Crystal  Space group  Theory  Result
rhombohedral Rb3Ac3HfO8  R-3m, no. 166  r2SCAN  number of 4p electrons per rubidium atom in filled states 5.9; barycentre of the filled part of the Rb 4p band referenced to the valence band edge Ev -10.07 eV; number of 6d electrons per actinium atom in filled states 1.1; barycentre of the filled part of the Ac 6d band referenced to the valence band edge Ev -1.90 eV; number of 5f electrons per actinium atom in filled states 0.5; barycentre of the filled part of the Ac 5f band referenced to the valence band edge Ev -1.32 eV
tetragonal Ti4BBi2  I4/mcm, no. 140  r2SCAN  number of 6p electrons per bismuth atom in filled states 3.7; barycentre of the filled part of the Bi 6p band referenced to the Fermi energy -3.09 eV
orthorhombic Bi3AsO7  C2221, no. 20  r2SCAN  number of 4p electrons per arsenic atom in filled states 1.2; barycentre of the filled part of the As 4p band referenced to the valence band edge Ev -6.04 eV; number of 2p electrons per oxygen atom in filled states 5.0; barycentre of the filled part of the O 2p band referenced to the valence band edge Ev -3.21 eV
triclinic C16H13BrN2O2  P-1, no. 2  r2SCAN+rVV10  number of 2p electrons per nitrogen atom in filled states 3.4; barycentre of the filled part of the N 2p band referenced to the valence band edge Ev -4.37 eV; number of 4p electrons per bromine atom in filled states 5.0; barycentre of the filled part of the Br 4p band referenced to the valence band edge Ev -1.82 eV
monoclinic IrO2H5Cl6  C2/c, no. 15  r2SCAN+rVV10  number of 5d electrons per iridium atom in filled states 6.9; barycentre of the filled part of the Ir 5d band referenced to the valence band edge Ev -3.84 eV; number of 2p electrons per oxygen atom in filled states 5.0; barycentre of the filled part of the O 2p band referenced to the valence band edge Ev -5.66 eV; number of 1s electrons per hydrogen atom in filled states 0.4; barycentre of the filled part of the H 1s band referenced to the valence band edge Ev -8.48 eV
tetragonal Ti5VFe4  P4/mmm, no. 123  r2SCAN  number of 3d electrons per titanium atom in filled states 2.9; barycentre of the filled part of the Ti 3d band referenced to the Fermi energy -2.23 eV; number of 3d electrons per vanadium atom in filled states 3.9; barycentre of the filled part of the V 3d band referenced to the Fermi energy -1.62 eV; number of 3d electrons per iron atom in filled states 7.0; barycentre of the filled part of the Fe 3d band referenced to the Fermi energy -2.02 eV
tetragonal Rh5AgGa4  P4/mmm, no. 123  r2SCAN  number of 4p electrons per gallium atom in filled states 2.0; barycentre of the filled part of the Ga 4p band referenced to the Fermi energy -4.53 eV
tetragonal Sr2AuZn4Al3  P-4m2, no. 115  r2SCAN  number of 5d electrons per gold atom in filled states 9.7; barycentre of the filled part of the Au 5d band referenced to the Fermi energy -4.77 eV; number of 3d electrons per zinc atom in filled states 10; barycentre of the filled part of the Zn 3d band referenced to the Fermi energy -7.49 eV; number of 3p electrons per aluminum atom in filled states 3.2; barycentre of the filled part of the Al 3p band referenced to the Fermi energy -2.30 eV
monoclinic La8RuIrPd2  P2/m, no. 10  r2SCAN  number of 5d electrons per lanthanum atom in filled states 2.1; barycentre of the filled part of the La 5d band referenced to the Fermi energy -1.70 eV; number of 4f electrons per lanthanum atom in filled states 0.2; barycentre of the filled part of the La 4f band referenced to the Fermi energy -2.05 eV; number of 4d electrons per ruthenium atom in filled states 7.4; barycentre of the filled part of the Ru 4d band referenced to the Fermi energy -2.19 eV
monoclinic CaMoSbO6  C2/c, no. 15  r2SCAN+U  number of 4d electrons per molybdenum atom in filled states 3.4; barycentre of the filled part of the Mo 4d band referenced to the valence band edge Ev -4.56 eV; number of 5s electrons per antimony atom in filled states 0.7; barycentre of the filled part of the Sb 5s band referenced to the valence band edge Ev -8.59 eV; number of 5p electrons per antimony atom in filled states 1.0; barycentre of the filled part of the Sb 5p band referenced to the valence band edge Ev -5.64 eV
tetragonal Pd2NbIn  P4/mmm, no. 123  r2SCAN  number of 5p electrons per indium atom in filled states 2.2; barycentre of the filled part of the In 5p band referenced to the Fermi energy -4.14 eV
rhombohedral (CS2)(S12)  R-3m, no. 166  r2SCAN+rVV10  number of 2p electrons per carbon atom in filled states 3.1; number of 3p electrons per sulfur atom in filled states 4.1; barycentre of the filled part of the S 3p band referenced to the valence band edge Ev -3.21 eV
tetragonal Ti5CrRh4  P4/mmm, no. 123  r2SCAN  number of 3d electrons per titanium atom in filled states 2.8; barycentre of the filled part of the Ti 3d band referenced to the Fermi energy -2.56 eV; number of 3d electrons per chromium atom in filled states 5.3; barycentre of the filled part of the Cr 3d band referenced to the Fermi energy -1.52 eV; number of 4d electrons per rhodium atom in filled states 8.3; barycentre of the filled part of the Rh 4d band referenced to the Fermi energy -3.67 eV
monoclinic nickel monosilicide  C2/m, no. 12  r2SCAN  number of 3d electrons per nickel atom in filled states 8.9; barycentre of the filled part of the Ni 3d band referenced to the Fermi energy -2.86 eV; number of 3p electrons per silicon atom in filled states 2.9; barycentre of the filled part of the Si 3p band referenced to the Fermi energy -5.10 eV
triclinic C15H15NO4S  P-1, no. 2  r2SCAN+rVV10  number of 2p electrons per nitrogen atom in filled states 3.8; barycentre of the filled part of the N 2p band referenced to the valence band edge Ev -5.65 eV; number of 3p electrons per sulfur atom in filled states 1.5; barycentre of the filled part of the S 3p band referenced to the valence band edge Ev -7.62 eV
Ag2Au3Sn  Cmmm  r2SCAN  number of 4d electrons per silver atom in filled states 9.9; barycentre of the filled part of the Ag 4d band referenced to the Fermi energy -4.76 eV; number of 5d electrons per gold atom in filled states 9.7; barycentre of the filled part of the Au 5d band referenced to the Fermi energy -4.58 eV; number of 5s electrons per tin atom in filled states 1.7; barycentre of the filled part of the Sn 5s band referenced to the Fermi energy -7.40 eV
monoclinic KCu2IBrCl  P21/m, no. 11  r2SCAN+rVV10  number of 4p electrons per bromine atom in filled states 5.6; barycentre of the filled part of the Br 4p band referenced to the valence band edge Ev -2.87 eV; number of 3p electrons per chlorine atom in filled states 5.7; barycentre of the filled part of the Cl 3p band referenced to the valence band edge Ev -3.53 eV
tetragonal Ti2WRh9  P4/mmm, no. 123  r2SCAN  number of 3d electrons per titanium atom in filled states 2.7; barycentre of the filled part of the Ti 3d band referenced to the Fermi energy -2.41 eV; number of 5d electrons per tungsten atom in filled states 4.7; barycentre of the filled part of the W 5d band referenced to the Fermi energy -3.60 eV; number of 4d electrons per rhodium atom in filled states 8.2; barycentre of the filled part of the Rh 4d band referenced to the Fermi energy -3.01 eV
tetragonal Rh2CuSb  I4/mmm, no. 139  r2SCAN  number of 4d electrons per rhodium atom in filled states 8.6; barycentre of the filled part of the Rh 4d band referenced to the Fermi energy -2.76 eV; number of 3d electrons per copper atom in filled states 9.8; barycentre of the filled part of the Cu 3d band referenced to the Fermi energy -2.75 eV; number of 5s electrons per antimony atom in filled states 1.5; barycentre of the filled part of the Sb 5s band referenced to the Fermi energy -11.13 eV
tetragonal CsK2PdF5  P4/mbm, no. 127  r2SCAN  number of 5p electrons per cesium atom in filled states 5.9; barycentre of the filled part of the Cs 5p band referenced to the valence band edge Ev -6.16 eV; number of 3p electrons per potassium atom in filled states 6.0; barycentre of the filled part of the K 3p band referenced to the valence band edge Ev -10.96 eV; number of 4d electrons per palladium atom in filled states 8.4; barycentre of the filled part of the Pd 4d band referenced to the valence band edge Ev -1.12 eV
hexagonal ordered Cs2.5Na0.5As  P63/mmc, no. 194  r2SCAN+rVV10  number of 5p electrons per cesium atom in filled states 6.0; barycentre of the filled part of the Cs 5p band referenced to the valence band edge Ev -9.98 eV; number of 4s electrons per arsenic atom in filled states 1.8; barycentre of the filled part of the As 4s band referenced to the valence band edge Ev -8.51 eV; number of 4p electrons per arsenic atom in filled states 4.7; barycentre of the filled part of the As 4p band referenced to the valence band edge Ev -0.46 eV
trigonal Ba2Rh4InSn  P-3m1, no. 164  r2SCAN  number of 5p electrons per barium atom in filled states 6.0; barycentre of the filled part of the Ba 5p band referenced to the Fermi energy -13.52 eV; number of 4d electrons per rhodium atom in filled states 8.6; barycentre of the filled part of the Rh 4d band referenced to the Fermi energy -1.96 eV; number of 5s electrons per indium atom in filled states 1.3; barycentre of the filled part of the In 5s band referenced to the Fermi energy -6.08 eV
orthorhombic C8H8O4W  Aea2, no. 41  r2SCAN+rVV10  number of 5d electrons per tungsten atom in filled states 4.9; barycentre of the filled part of the W 5d band referenced to the valence band edge Ev -1.83 eV; number of 1s electrons per hydrogen atom in filled states 0.7; barycentre of the filled part of the H 1s band referenced to the valence band edge Ev -5.70 eV; number of 2p electrons per carbon atom in filled states 2.7; barycentre of the filled part of the C 2p band referenced to the valence band edge Ev -4.80 eV
cubic Y4CoAl  F-43m, no. 216  r2SCAN  number of 4d electrons per yttrium atom in filled states 2.1; barycentre of the filled part of the Y 4d band referenced to the Fermi energy -1.37 eV; number of 3d electrons per cobalt atom in filled states 8.0; barycentre of the filled part of the Co 3d band referenced to the Fermi energy -1.49 eV; number of 3p electrons per aluminum atom in filled states 2.4; barycentre of the filled part of the Al 3p band referenced to the Fermi energy -2.13 eV